{"compound": "CdHgSn2S4", "space_group": "I-42m, tetragonal", "method": "r2SCAN", "ΔE_f [eV/atom]": -0.3}
{"compound": "Pt4Cu5Al3", "space_group": "P3m1, trigonal", "system": "fixed Ag4Cu5Al3 cell", "method": "r²SCAN+rVV10", "DOS near E_F (about ±0.4 eV) [states/eV per atom]": 0.331}
{"compound": "PbCd2Se2Te", "space_group": "P3m1, trigonal", "method": "r2SCAN", "remark": "doubtful: the gap is so narrow that the bands may be crossed or inverted", "calculated lowest direct band-gap energy E_dir [eV]": 0.795}
{"compound": "La6BiSe8", "space_group": "Fm-3m, cubic", "method": "PBEsol+U", "DOS near E_F (about ±0.4 eV) [states/eV per atom]": 0.533}
{"compound": "Ti5Co4Ag", "space_group": "P4/mmm, tetragonal", "method": "EAM (force field)", "remark": "doubtful: it relaxed to a cell whose proportions differ from the given one's by over 8%", "Hill shear modulus [GPa]": 39.71, "Young's modulus E in the Hill approximation [GPa]": 108.0, "elastic modulus C11 [GPa]": 174.6, "elastic modulus C12 [GPa]": 84.94, "elastic modulus C13 [GPa]": 124.2, "elastic modulus C33 [GPa]": 145.0}
{"compound": "YOI", "space_group": "R-3m", "method": "r²SCAN+D3(BJ)", "calculated band gap [eV]": 2.5}
{"compound": "CrAl", "space_group": "Fd-3m, cubic", "system": "(110)-plane biaxial strain: +3%", "method": "rMS-RPBEl", "largest on-site spin moment [μB]": 2.865, "elastic strain energy [meV/atom]": 17.04, "mean in-plane stress σ_∥ (positive = tensile) [GPa]": 6.193}
{"compound": "Cu3AlGa2Te6", "space_group": "Cm", "system": "Cm order with 40% unlike pairs", "method": "LDA", "remark": "doubtful: it includes the strain energy of another functional's geometry", "E − E(P31m ordering) [meV/atom]": -13.77}
{"compound": "PtCoNi14", "space_group": "Amm2", "method": "optPBE-vdW", "magnetic moment [μB per atom]": 0.6}
{"compound": "Ba2SrI6", "space_group": "P-62m, hexagonal", "system": "+1.6% strain applied along the [11-20] axis", "method": "HSE06", "avg. transverse strain ε_T [%]": -0.580}
{"compound": "ZnTe", "space_group": "P63mc", "system": "+2% biaxial strain in the (0001) plane, other dimensions held", "method": "PBEsol", "calculated lowest direct band-gap energy E_dir [eV]": 1.091, "measured": "unstrained ZnTe (zinc blende, F-43m): band gap = 2.25 eV"}
{"compound": "HfV2In", "space_group": "P4/mmm", "method": "r2SCAN", "remark": "not the ground state; doubtful", "crystallographic density D_x [g/cm3]": 9.556, "avg. NN distance r_NN [Å]": 2.840, "unit cell dimension a [Å]": 4.308, "c lattice constant [Å]": 3.701, "average distance from the V site to its 12 nearest neighbors [Å]": 2.908}
{"compound": "MnPd11", "space_group": "Immm, orthorhombic", "system": "(001)-plane biaxial strain: -0.8%", "method": "PBEsol", "remark": "not the ground state", "average volume per atom [Å³ per atom]": 14}
{"compound": "C6H3Cl3", "space_group": "C2/c, monoclinic", "system": "(001)-plane biaxial strain: -1.6%", "method": "rVV10", "average volume per atom [Å³ per atom]": 14}
{"compound": "Sr2RuS4", "space_group": "I4/mmm, tetragonal", "system": "at 4 gigapascals", "method": "r2SCAN", "change in cell volume [%]": -4.808}
{"compound": "SnGe2SiO8", "space_group": "Cmmm, orthorhombic", "system": "+0.8% strain applied along the [010] axis", "method": "LDA", "electron band mass [m0]": 0.25}
{"compound": "LuTaN2O", "space_group": "P4mm, tetragonal", "system": "at 10 gigapascals", "method": "MACE-MPA-0 (machine-learned potential)", "bulk elastic modulus [GPa]": 144}
{"compound": "RhCu4Al5", "space_group": "C2/m, monoclinic", "method": "MACE-MPA-0 (machine-learned potential)", "average volume per atom [Å³ per atom]": 14}
{"compound": "SrLa2TiO6", "space_group": "R-3", "method": "r2SCAN", "remark": "doubtful", "electron band mass [m0]": 2.00}
{"compound": "Pd3Ag2Sb", "space_group": "Cmmm, orthorhombic", "method": "LDA", "remark": "doubtful: it includes the strain energy of another functional's geometry", "ΔE_f [eV/atom]": -0.2}
{"compound": "BaMg2LaFe", "space_group": "Imma, orthorhombic", "system": "Imma ordering", "method": "SCAN+rVV10", "remark": "doubtful: it includes the strain energy of another functional's geometry", "E − E(P4/mmm ordering) [meV/atom]": 46.83}
{"compound": "Co2Cu3Al4", "space_group": "Pmmm, orthorhombic", "method": "PET-OMat-S (machine-learned potential)", "softest optical mode frequency at q = 0 (negative if unstable) [cm-1]": -126.5}
{"compound": "Au2ZnSiS2Te2", "space_group": "C2, monoclinic", "method": "PET-MAD-S 1.6 (machine-learned potential)", "softest optical mode frequency at q = 0 (negative if unstable) [cm-1]": 25.45}
{"compound": "V2CrC2", "space_group": "Cmc21, orthorhombic", "method": "MS-B86bl", "remark": "doubtful: it includes the strain energy of another functional's geometry", "ΔE_f [eV/atom]": -0.3}